Simulation summary

Task: estimate the optB88-vdW//rev-vdW-DF2 result for AlBrCl2(a) → AlCl2(a) + Br(a) on Al3Sc(111)-Al/Sc (remark: the same calculation in rev-vdW-DF2 missed its lab check).
Answer: energy barrier for the surface reaction from the adsorbed initial state 0.10 eV and TS energy vs. gas-phase reactant -1.89 eV

Task: estimate the HSE06 result for Si on a lattice site complexed with N on a lattice site in α-germanium (at the measured lattice, charge +1, C3v symmetry, local vibrational mode: the highest of 4, shared by the defect's N and Si).
Answer: harmonic frequency calculated in the 64-atom host supercell with one k-point 495 1/cm

Q: What does r2SCAN+rVV10 give for perovskite KNbO3 (stress-free, space group R3m, pseudocubic axes a ≤ b ≤ c) (remark: not checked against measurements; the cell is polar, so this may be a frozen ferroelectric's response; one mode may be slightly unstable)?
A: The P_ion (formal charges) is 25.5 μC cm⁻².

Q: What does r2SCAN give for interstitial H complexed with a N dopant on an O site in zincite (zinc(II) oxide) (charge 0) (remark: such values missed their lab check)?
A: The initial-state O 1s core-level shift (CLS) in binding energy vs. pristine bulk, mean over 2 atoms 2.7 Å from the defect centre is -0.05 eV, the initial-state O 1s core-level shift (CLS) in binding energy vs. pristine bulk, mean over 2 atoms 2.9 Å from the defect centre is -0.07 eV, the initial-state O 1s core-level shift (CLS) in binding energy vs. pristine bulk, mean over 2 atoms 3.3 Å from the defect centre is -0.01 eV, the O 1s XPS binding energy shift from the pristine host (initial-state approximation, one atom 3.7 Å away from the defect center) is 0.03 eV and the O 1s XPS binding energy shift from the pristine host (initial-state approximation, one atom 3.8 Å away from the defect center) is 0.05 eV.